Compound; Symmetry; Case; Functional; Remark; Result
bond scission of adsorbed SiH₂N(CH₃)₂ that gives SiHN(CH₃)₂* and H* on molybdenum (321); -; -; RPBE//rev-vdW-DF2; not checked against measurements; reaction energy (each species adsorbed separately) -0.57 eV
bare α-Al₂O₃ (0001) substrate; -; Ti atom (bonded to 4 Cl, and to 3 O of the surface) of intact adsorbed TiCl4, adsorbed at a surface density of 0.73 × 10¹⁴ per cm²; r2SCAN ΔSCF on r2SCAN+rVV10 geometries; "not checked against measurements; partly dissociated, with a bond stretched by over 18%; less sure, as electrons probably drifted into a level that the hole pulls down; less sure for a transition metal in a compound"; "core-level Ti 2p3/2 binding-energy shift (relative to Ti bonded to 4 Cl in gaseous TiCl4) -1.49 eV; final-state (screening) part of the Ti 2p3/2 shift (relative to Ti bonded to 4 Cl in gaseous TiCl4) -1.80 eV"
hydroxyl-covered hexagonal La₂O₃(0001) bearing 10.0 OH groups per square nanometer; -; "surface O atom (bonded to 2 La, and to Hf of the adsorbate; 0.3 Å below the adsorbate-free surface's top heavy atom) beside the adsorbed product of the step O-H* + Hf(NMe2)4 → O-Hf(NMe2)3* + HNMe2, adsorbed at a surface density of 0.83 × 10¹⁴ per cm²"; r2SCAN+rVV10; "one of several forms of this termination; the surface is metastable, as it has a lower form; the product may have lower forms"; "shortest bond length O-La 2.37 Å; longest bond length O-La 2.40 Å; bond length O-Hf (to the adsorbate) 2.00 Å"
Si₂H₆_ad → SiH₃SiH₂_ad + H_ad on RhSi(011) (MnP-type, Si-terminated, axes b < a < c); -; -; RPBE//rev-vdW-DF2; no saddle, as the path falls straight to the products; "energy of the proposed path's top above the adsorbed reactant 0.07 eV; energy of the proposed path's top relative to the gas-phase reactant 0.15 eV"
amorphous In-Ga-Zn-O (In:Ga:Zn = 1:2:1); -; "O atom (bonded to 1 In, 1 Ga and 2 Zn; 3.69 Å from the defect) at interstitial H (charge -1; as H on metal; nearest metals In at 1.8 Å, Ga at 2.2 Å, Ga at 2.7 Å, Zn at 3.1 Å and In at 3.1 Å)"; r²SCAN; "such values missed their lab check; a learned potential made the glass; usually not the lowest form at this charge"; "quadrupole coupling C_Q of ¹⁷O -1.82 MHz; field-gradient asymmetry η 0.26"
organosilicate glass (SiCOH) with CH3/Si = 1 (Si₂₂C₂₂O₃₃H₆₆ model); -; reaction Si-O + NH3 → Si-NH2 + H-O of one molecule with one Si-O bond, representative scissile bond of 1.63 Å, attacked Si center bearing 3 O and 1 C, departing O 2-fold coordinated by Si with a bond angle of 148°; r2SCAN+rVV10; the glass is a bond-switching model; "zero-point correction to the energy of the molecule beside the bond before it reacts (relative to the free gas and the empty glass) 0.07 eV; zero-point correction to the transition-state energy (relative to the free gas and the empty glass) 0.07 eV; zero-point correction to the reaction energy (from the free gas and the empty glass) 0.07 eV"
inward diffusion of O at the Ni/Si-terminated NiSi(111) surface; -; axes b < a < c, the most weakly bound atom of an adsorbed layer of 5.2 O atoms/nm² (4 per cell), with the others left on the surface, from its most stable site on the surface to that up to 2.15 Å deep; RPBE + harmonic transition-state theory on rescaled rev-vdW-DF2 geometries and vibrations; "not checked against measurements; the layer reconstructs the surface, and other reconstructions may be lower; rough, as the saddle is mainly a motion of other atoms; the saddle leads to a state with a displaced host atom"; "log10 of the rate constant in s⁻¹ (200 °C) -11.0; log10 of the rate constant in s⁻¹ (300 °C) -6.8; log10 of the rate constant in s⁻¹ (400 °C) -3.8"
amorphous Ga-Zn oxide (Ga:Zn = 1:2); -; "Zn atom (bonded to 4 O; 2.37 Å from the defect) at interstitial H (charge -1; as a hydroxyl; nearest metals Zn at 2.4 Å, Ga at 2.4 Å, Zn at 2.4 Å, Zn at 2.7 Å and Zn at 2.7 Å)"; LAK on r2SCAN geometries; "such values missed their lab check; a learned potential made the glass; metals trap two of the electrons, and in HSE06 such forms are almost never as stable as charge +1"; quadrupole coupling C_Q of ⁶⁷Zn 33.7 MHz
gas-phase dissociative electron attachment e⁻ + Ru(acac)(cod) → Ru(cod) + acac⁻; -; acac: acetylacetonato, cod: 1,5-cyclooctadiene; ωB97M-V//ωB97X-D3(BJ); not checked against measurements; thermochemical threshold energy at 0 K 1.55 eV
SiMe3F adsorbed on hydroxylated anatase TiO2(001), with 4.7 terminal OH per nm²; -; 0.78 intact molecules per nm²; r2SCAN+rVV10; "not checked against measurements; the real surface's reconstruction is left out"; adsorption energy (negative if bound) -0.60 eV
the gas-phase dissociation MgCpH → MgCp + H; -; -; PBE0-D3(BJ)//ωB97X-D3(BJ); not checked against measurements; bond dissociation energy at 0 K 2.85 eV
Si(100)-(2×1), with one Cl on each dimer atom; -; "Hf atom (in C11H13Hf; bonded to 11 C, and to Cl of the surface) of reacted HfCp2Me2 (split into C11H13ClHf (with Cl from the slab, with no bond to the surface) and CH3 (on Si)), coverage 0.85 per nm²"; r2SCAN on r2SCAN+rVV10 geometries; other products may be lower; "Bader charge of Hf (ground state) 2.14 e; Bader charge of Hf (with the core hole, counting its charge) 2.02 e; adsorbate's gain of Bader electrons with the core hole (which overstates the charge transfer) 0.23"
ZrCuGe; Pnma, #62; r2SCAN cell and atomic positions, with c > a > b; PBEsol + Boltzmann transport with a constant relaxation time; the same calculation in r2SCAN missed its lab check on Hall coefficients for a constant mean free path; "ordinary weak-field Hall coefficient at 295 K (negative if electron-like) (field along a) 4.11 ×10⁻¹⁰ m³/C; ordinary weak-field Hall coefficient at 295 K (negative if electron-like) (field along b) 3.72 ×10⁻¹⁰ m³/C; ordinary weak-field Hall coefficient at 295 K (negative if electron-like) (field along c) 2.90 ×10⁻¹⁰ m³/C; ordinary weak-field Hall coefficient at 295 K (negative if electron-like) (averaged over directions) 3.58 ×10⁻¹⁰ m³/C"
Cl_O in the W(110)/a-Al₂O₃/W(110) stack with 6.2 excess O per nm²; -; 1.8 Å from the outermost electrode layer at interface 1, site with 1 Al + 3 W nearest neighbours, areal density 8.8×10¹³ cm⁻²; GGA-PBEsol; "one site in one model; the defect moves or rebonds away from this site"; "number of Bader electrons that the electrode gains from the defect 0.60; Bader charge of the Cl atom -0.69 e"
Li₉Al₄; C2/m, #12; r2SCAN-optimized geometry with lattice parameters b < c < a; LAK + Boltzmann transport with a constant mean free path; not checked against measurements; "transverse orbital magnetoresistance Δρ/ρ (averaged over three axes, with field times mean free path at 100 T nm) 2.1 %; transverse orbital magnetoresistance Δρ/ρ (averaged over three axes, with field times mean free path at 1000 T nm) 47 %; longitudinal orbital magnetoresistance Δρ/ρ (averaged over three axes, with field times mean free path at 100 T nm) 0.75 %; longitudinal orbital magnetoresistance Δρ/ρ (averaged over three axes, with field times mean free path at 1000 T nm) 15 %"
IGZO; P2/m, #10; gallium vacancy (V_Ga), Ga and Zn ordered in rows, charge -2, spin 1/2, about Cs symmetry, nucleus: In with 6 O at 2.10 to 2.25 Å, 3.49 Å from the atom with the most spin; HSE; "this charge is never the stable one; a lower, rearranged state exists; the state is in doubt; the isotropic part lacks core polarization"; "principal ¹¹⁵In hyperfine value (smallest in size) -3.86 MHz; principal ¹¹⁵In hyperfine value (middle in size) -4.47 MHz; principal ¹¹⁵In hyperfine value (largest in size) -4.77 MHz"
NaCl-type AlN with Sc substituting 66.7% of the cations; -; no applied stress, one SQS realization with cell contents Sc₃₂Al₁₆N₄₈; r2SCAN+rVV10; -; "mean Bader charge of Al 2.51 e; mean Bader charge of Sc 1.89 e; mean Bader charge of N -2.09 e"
amorphous In-Ga-Zn oxide (In:Ga:Zn = 2:1:1); -; "O atom (bonded to 2 In and 1 Ga; 2.68 Å from the defect) at an O vacancy (charge 0; the missing O was bonded to 1 In, 1 Ga and 2 Zn; nearest metals In at 1.5 Å, Ga at 1.8 Å, Zn at 1.8 Å, Zn at 2.8 Å and Ga at 3.7 Å)"; r²SCAN; "not checked against measurements; a learned potential made the glass; with the core hole its sign may differ"; "initial-state O 1s binding-energy shift (relative to its element's mean in the defect-free film) -0.39 eV; initial-state O 1s binding-energy shift (relative to the same atom without the defect) 0.03 eV"
amorphous In-Ga-Zn oxide (In:Ga:Zn = 10:1:1); -; "In atom (neighbours O at 2.08, 2.10, 2.13, 2.14 and 2.42 Å; nearest metal In at 3.16 Å; 3.72 Å from the defect) at interstitial H (charge +1; as a hydroxyl; nearest metals In at 2.6 Å, In at 2.6 Å, In at 3.0 Å, In at 3.1 Å and In at 3.2 Å)"; LAK ΔSCF on r2SCAN geometries; "not checked against measurements; a learned potential made the glass; includes a lasting rearrangement of the glass; without the cell's charged background, about 0.2 eV higher per unit of positive charge"; core-level In 3d binding-energy shift (relative to its element's mean in the defect-free film) 0.59 eV
amorphous SiO₂ with 4.1×10¹⁴ OH/cm²; -; "tetrakis(tert-butoxo)hafnium adsorbed on a full inhibitor layer of butylphosphonic acid (bound by BuPO3H2 + OH* → PC4H10O3* + H2O; 3.4 per nm²), 1.45 nm² surface unit cell"; ωB97M-V//r2SCAN+rVV10; "not checked against measurements; crowded by its periodic images; one patch of a glass that a learned potential made; the slab has a lower form"; molecular adsorption energy (negative if bound) -1.18 eV
perovskite-structured NaTaO₃; -; single-domain Pnma film, (001) epitaxy, isotropic in-plane strain 0%, pseudocubic b ≥ a, lattice vectors held fixed, 0 K; r2SCAN+rVV10 with PBEsol's Born charges and ε∞; "this method missed its lab check; the soft mode is very sensitive to the pseudopotentials"; "mean static permittivity 121; static permittivity normal to the film 125; static permittivity along a 111; static permittivity along b 126; static permittivity along c 125"
alpha-Ti; P63/mmc; Ag migration by the vacancy mechanism, path: the lowest for long-range travel within one plane, on Ti's site, paired with a vacancy of Ti; r²SCAN; -; migration barrier 0.84 eV
bare (100) face of TiN; -; "reaction MoO2Cl2 → MoO2Cl* + Cl* at a full inhibitor layer of hexafluoroacetylacetone (enol) (bound by Hhfac → C5HO2F6* + ½ H2; 2.8 per nm²), 1.78 nm² surface unit cell"; optB88-vdW//r2SCAN+rVV10; "not checked against measurements; an unconfirmed saddle; its electronic state is in doubt"; activation barrier (from the adsorbed state) 0.89 eV
amorphous In-Ga-Zn-O (In:Ga:Zn = 4:2:3); -; O atom (neighbours Zn at 2.02 Å (which has 4 O), In at 2.06 Å (6 O), Zn at 2.07 Å (4 O), In at 2.14 Å (5 O)), quench 3, defect-free, rearranged to lower energy, 1 eV broadening, energies calibrated to expt. ZnO peak; r2SCAN with half a core hole; "not checked against measurements; a learned potential made the glass"; "peak cross-section of the O K-edge absorption (1st of 4 peaks) 0.63 Mb; peak cross-section of the O K-edge absorption (2nd of 4 peaks) 0.83 Mb; peak cross-section of the O K-edge absorption (3rd of 4 peaks) 0.82 Mb; peak cross-section of the O K-edge absorption (4th of 4 peaks) 0.97 Mb"